Simulation summary

TiTaN2 in I41/amd, interstitial W, an ordered alloy by PBEsol on r2SCAN geometries (remark: not checked against measurements) -> heat of solution of W from bulk tungsten 9.85 eV
phosphosilicate glass (PSG) with P:Si = 1:8 (Si<sub>32</sub>P<sub>4</sub>O<sub>74</sub> model), one CO2 molecule, lowest-energy solute site in one amorphous cell, centred 2.78 Å from the nearest atom of the solute-free host, minimum solute–host separation r(C–O) = 2.82 Å by r2SCAN+rVV10 (remark: not checked against measurements; the glass is a bond-switching model) -> incorporation energy relative to the isolated gas species (negative if bound) -0.49 eV, ΔZPE of dissolution 0.02 eV
Cd dissolved interstitially in amorphous silicon nitride SiN:H with 20% H, charge state +1, E<sub>F</sub> at midgap, averaged over the lowest-energy site of each cell by r2SCAN+rVV10 on r2SCAN geometries (remark: not checked against measurements; the glass is a bond-switching model; the guest binds to a flaw of the glass in some cells) -> formation energy with μ_Cd = E(bulk Cd) 1.90 eV, incorporation energy relative to an isolated Cd atom 0.57 eV
Zr in P6<sub>3</sub>/mmc, substitutional Cu impurity by optB86b-vdW on r2SCAN geometries (remark: not checked against measurements) -> heat of solution of Cu from bulk copper 0.38 eV
SiO<sub>2</sub> (amorphous), one Ar atom, lowest-energy solute site in one amorphous cell, centred 3.38 Å from the nearest atom of the solute-free host, minimum solute–host separation r(Ar–O) = 3.40 Å by PBE0-D3(BJ) on r2SCAN+rVV10 geometries (remark: not checked against measurements; a learned potential made the glass) -> incorporation energy relative to the isolated gas species (negative if bound) -0.22 eV
HfN in Fm-3m, F trapped at a vacancy of N, F next to 6 Hf, including the vacancy's formation, F taken from HF with release of H2, removed N referred to the pure element by PBEsol on rescaled r2SCAN geometries (remark: not checked against measurements) -> solution energy without ZPE correction 4.07 eV, ΔE<sub>sol</sub> (with r2SCAN ZPE correction) 3.99 eV
amorphous Si<sub>36</sub>N<sub>22</sub>C<sub>28</sub>H<sub>54</sub> (SiCN:H, [H] = 39 at.%), one NO molecule, lowest-energy solute site in one amorphous cell, centred 2.24 Å from the nearest atom of the solute-free host, minimum solute–host separation r(N–H) = 2.24 Å by r2SCAN on r2SCAN+rVV10 geometries (remark: not checked against measurements; the glass is a bond-switching model; the search can miss sites where the gas takes an electron or reacts) -> incorporation energy relative to the isolated gas species (negative if bound) -0.08 eV
an extra Al atom in amorphous silicon oxycarbide with 9% C and no H, charge 0, mean over cells' lowest sites by PBEsol on r2SCAN geometries (remark: not checked against measurements; the glass is a bond-switching model) -> formation energy with μ_Al = E(bulk Al) 0.98 eV, incorporation energy relative to an isolated Al atom -2.83 eV
Si<sub>2</sub>N<sub>2</sub>O (amorphous), one H2O molecule, lowest-energy solute site in one amorphous cell, centred 2.05 Å from the nearest atom of the solute-free host, minimum solute–host separation r(O–Si) = 1.91 Å by rev-vdW-DF2 on r2SCAN+rVV10 geometries (remark: not checked against measurements; a learned potential made the glass; for the intact gas, which may also react with the glass) -> incorporation energy relative to the isolated gas species (negative if bound) -0.60 eV
MoN in Pnma, Ag on Mo's site, rich limits set by the pure elements or spontaneous vacancies, ignoring other compounds by PBEsol on r2SCAN geometries (remark: not checked against measurements; the perfect host can distort, which makes this less sure) -> solution energy of Ag under Mo-rich conditions, relative to bulk Ag 3.76 eV, solution energy of Ag under N-rich conditions, relative to bulk Ag 2.69 eV
Al<sub>2</sub>O<sub>3</sub> (amorphous), one Kr atom, lowest-energy solute site in one amorphous cell, centred 0.66 Å from the nearest atom of the solute-free host, minimum solute–host separation r(Kr–O) = 2.94 Å by PBE0-D3(BJ) on r2SCAN+rVV10 geometries (remark: not checked against measurements; a learned potential made the glass; bonds of the glass change) -> incorporation energy relative to the isolated gas species (negative if bound) 2.25 eV
single In interstitial in silicon-rich amorphous SiN:H with 13% H content, charge state +1, E<sub>F</sub> at midgap, averaged over the lowest-energy site of each cell by r2SCAN+rVV10 on r2SCAN geometries (remark: not checked against measurements; the glass is a bond-switching model) -> formation energy with μ_In = E(bulk In) 1.02 eV, incorporation energy relative to an isolated In atom -1.62 eV
Cu dissolved interstitially in amorphous silicon nitride SiN:H with 20% H, charge state -1, E<sub>F</sub> at midgap, averaged over the lowest-energy site of each cell by r2SCAN meta-GGA (remark: not checked against measurements; the glass is a bond-switching model; the guest binds to a flaw of the glass in some cells) -> formation energy with μ_Cu = E(bulk Cu) 1.68 eV, incorporation energy relative to an isolated Cu atom -2.22 eV
organosilicate glass (SiCOH) with 25% of its bridges as Si-CH<sub>2</sub>-Si (Si<sub>32</sub>C<sub>16</sub>O<sub>48</sub>H<sub>32</sub> model), one HCl molecule, lowest-energy solute site in one amorphous cell, centred 3.13 Å from the nearest atom of the solute-free host, minimum solute–host separation r(H–O) = 1.82 Å by r2SCAN+rVV10 (remark: not checked against measurements; the glass is a bond-switching model) -> incorporation energy relative to the isolated gas species (negative if bound) -0.50 eV, ΔZPE of dissolution 0.05 eV
tantalum nitride (TaN) in P-6m2, B interstitial defect, most stable site, B taken from α-rhombohedral B by PBEsol on rescaled r2SCAN geometries (remark: not checked against measurements) -> solution energy without ZPE correction 5.06 eV
amorphous organosilicate dielectric (SiCOH) averaging 0.33 methyl groups per silicon atom (simulated as Si<sub>30</sub>C<sub>10</sub>O<sub>55</sub>H<sub>30</sub>), one H2 molecule, guest in the most stable position of one cell, its centre 2.37 Å from the nearest atom of the empty glass, nearest guest–host pair H–H at 2.55 Å by r2SCAN+rVV10 (remark: not checked against measurements; the glass is a bond-switching model) -> incorporation energy relative to the isolated gas species (negative if bound) -0.11 eV, ΔZPE of dissolution 0.06 eV
hydrogenated amorphous silicon carbonitride (SiCN:H) with 21% H (modelled as Si46N32C26H28), one NO molecule, at one cell's lowest site, centred 2.41 Å from the nearest atom of the undisturbed glass, closest contact N to H 2.19 Å by r2SCAN+rVV10 (remark: not checked against measurements; the glass is a bond-switching model; the search can miss sites where the gas takes an electron or reacts; for the intact gas, which may also react with the glass) -> incorporation energy relative to the isolated gas species (negative if bound) -0.39 eV, ΔZPE of dissolution 0.03 eV
IrAl in Pm-3m, O trapped at a vacancy of Ir, O next to 4 Al and 1 Ir, including the vacancy's formation, O taken from O2 gas, removed Ir referred to the pure element by r2SCAN+rVV10 on rescaled r2SCAN geometries (remark: not checked against measurements; the real crystal is probably full of vacancies, unlike this ideal one) -> solution energy without ZPE correction -1.13 eV, ΔE<sub>sol</sub> (with r2SCAN ZPE correction) -1.11 eV
zirconium nitride (ZrN) in Fm-3m, Mo incorporated on the Zr sublattice by PBEsol on r2SCAN geometries (remark: not checked against measurements) -> dissolution energy of Mo with elemental bulk Mo and Zr as reference states 3.20 eV
interstitial Fe in amorphous SiO<sub>2</sub>, charge state +1, E<sub>F</sub> at midgap, averaged over the lowest-energy site of each cell by PBEsol on r2SCAN geometries (remark: not checked against measurements; a learned potential made the glass) -> formation energy with μ_Fe = E(bulk Fe) 3.63 eV, incorporation energy relative to an isolated Fe atom -2.03 eV
interstitial Ru in amorphous Nb<sub>2</sub>O<sub>5</sub>, charge state +1, E<sub>F</sub> at midgap, averaged over the lowest-energy site of each cell by r2SCAN meta-GGA (remark: not checked against measurements; a learned potential made the glass; charge or spin leaves the guest in some cells) -> formation energy with μ_Ru = E(bulk Ru) 0.71 eV, incorporation energy relative to an isolated Ru atom -5.57 eV
Mo2C in Pbcn, Cu on Mo's site, rich limits set by the pure elements or spontaneous vacancies, ignoring other compounds by RPBE on r2SCAN geometries (remark: not checked against measurements) -> solution energy of Cu under Mo-rich conditions, relative to bulk Cu 1.68 eV, solution energy of Cu under C-rich conditions, relative to bulk Cu 1.40 eV
tungsten silicide (WSi<sub>2</sub>) in I4/mmm, Li incorporated on the W sublattice by optB86b-vdW on r2SCAN geometries (remark: not checked against measurements; may not be converged with the cell's size) -> dissolution energy of Li with elemental bulk Li and W as reference states 1.99 eV
tantalum carbide (TaC) in Fm-3m, Ni incorporated on the C sublattice, chemical potentials bounded by the elemental phases or spontaneous vacancy formation, competing compounds not considered by r2SCAN meta-GGA (remark: not checked against measurements) -> solution energy of Ni under Ta-rich conditions, relative to bulk Ni 1.90 eV, solution energy of Ni under C-rich conditions, relative to bulk Ni 2.53 eV
one Na interstitial in porous carbon-doped oxide (SiCOH) with a methyl-to-Si ratio of 2/3, charge state +1, E<sub>F</sub> at midgap, averaged over the lowest-energy site of each cell by r2SCAN+rVV10 on r2SCAN geometries (remark: not checked against measurements; the glass is a bond-switching model) -> formation energy with μ_Na = E(bulk Na) -1.34 eV, incorporation energy relative to an isolated Na atom -2.47 eV
Sc-Al compound ScAl in Pm-3m, V_Al–Cl complex, Cl coordinated by 1 Al and 4 Sc, vacancy formation energy included, Cl referenced to Cl<sub>2</sub> gas and removed Al to elemental Al by r2SCAN+rVV10 on rescaled r2SCAN geometries (remark: not checked against measurements) -> solution energy without ZPE correction 0.06 eV, ΔE<sub>sol</sub> (with r2SCAN ZPE correction) 0.09 eV
glassy SiO_x at x = 1.75 (Si<sub>40</sub>O<sub>70</sub> structural model), one Ar atom, lowest-energy solute site in one amorphous cell, centred 3.17 Å from the nearest atom of the solute-free host, minimum solute–host separation r(Ar–O) = 3.24 Å by rev-vdW-DF2 on r2SCAN+rVV10 geometries (remark: not checked against measurements; the glass is a bond-switching model) -> incorporation energy relative to the isolated gas species (negative if bound) -0.22 eV
titanium silicide (TiSi<sub>2</sub>) in Fddd, V_Si–P complex, P coordination: 5 Ti + 9 Si, incl. E<sub>f</sub> of the Si vacancy, μ_P from P2(g), μ_Si from elemental Si by r2SCAN+rVV10 on rescaled r2SCAN geometries (remark: not checked against measurements) -> solution energy without ZPE correction -1.62 eV, ΔE<sub>sol</sub> (with r2SCAN ZPE correction) -1.60 eV
Si<sub>4</sub>O<sub>5</sub>N<sub>2</sub> (amorphous), one Ar atom, lowest-energy solute site in one amorphous cell, centred 2.66 Å from the nearest atom of the solute-free host, minimum solute–host separation r(Ar–O) = 2.81 Å by r2SCAN on r2SCAN+rVV10 geometries (remark: not checked against measurements; a learned potential made the glass) -> incorporation energy relative to the isolated gas species (negative if bound) 0.23 eV
nickel silicide (NiSi) in Pnma, N interstitial defect, energetically preferred site, N with 2 Si and 3 Ni neighbors, NH<sub>3</sub> as the N source, H<sub>2</sub> released by RPBE on rescaled r2SCAN geometries (remark: not checked against measurements) -> solution energy without ZPE correction 3.05 eV, ΔE<sub>sol</sub> (with r2SCAN ZPE correction) 2.66 eV
Al-Sc compound Al<sub>3</sub>Sc in Pm-3m, W incorporated on the Sc sublattice by PBEsol on r2SCAN geometries (remark: not checked against measurements) -> dissolution energy of W with elemental bulk W and Sc as reference states 2.30 eV
amorphous SiOₓ with x = 1.5 (modelled as Si44O66), one H2 molecule, at one cell's lowest site, centred 2.94 Å from the nearest atom of the undisturbed glass, closest contact H to O 2.70 Å by rev-vdW-DF2 on r2SCAN+rVV10 geometries (remark: not checked against measurements; the glass is a bond-switching model) -> incorporation energy relative to the isolated gas species (negative if bound) -0.14 eV